First-principles data

HISS predicts that V_Ga near the SiO2/GaN(1-100) interface (1.5 Å into the GaN from interface 2, at a site bonded to 4 N) (remark: one site in one model; one charge is only metastable; the defect moves or rebonds away from this site; the same calculation in HSE06 missed its lab check) has an energy of the +4/+3 transition level relative to the valence-band edge of GaN of -0.08 eV.